Within HISS, Ir₅TiP (P4/mmm) (constrained to the TiPt₅P lattice) is found to have a theoretical band gap of 0.00 eV.